Within sX-LDA, potassium on the strontium site (K(Sr)) in SrMg6Ag2 in P4/mmm (site fraction 1/4) is found to have a N(E) within ~0.4 eV of EF of 0.369 states/eV per atom.

Zinc on the aluminum site (Zn(Al)) in Fr2TlAlF6 in Fm-3m (site fraction 1/4) was studied in DFT (r2SCAN), where its a-axis lattice constant equals 9.108 Å, its average distance from the impurity site to the 6 nearest atoms equals 2.008 Å and its volume change per atom equals -0.856 %.

Neutral interstitial tellurium (Te(i)) in Pd2SbTe3 in P-3 (36-atom cell, μi = μi(pure element)) was studied in optB86b-vdW (remark: doubtful: it includes the strain energy of another functional's geometry), where its formation energy equals 1.5 eV.

The (10-10) surface of Sc2Zr3N4 in P-3m1 (8.3 Å thick) was studied in DFT (PBEsol), where its calculated electronic band gap equals 0.0 eV.

Within DFT (r2SCAN), a neutral F interstitial in CdGa2Se2Te2 in P1 (35-atom cell, from the pure elements) is found to have a formation energy of -1.7 eV.

The (100) surface of AuAg2 in Immm (7.1 Å film) was studied in hybrid DFT (HSE06), where its WF equals 4.3 eV.

Within hybrid DFT (HSE06), gallium on the zirconium site (Ga(Zr)) in monoclinic zirconia in P2_1/c (site fraction 1/8) (remark: doubtful: it includes the strain energy of another functional's geometry) is found to have a ΔE_sub of 8.6 eV.

Zr2TiSnTe8 in P2/m was studied in DFT (r2SCAN) (remark: doubtful: it includes the strain energy of another functional's geometry), where its heat of formation equals -0.7 eV/atom.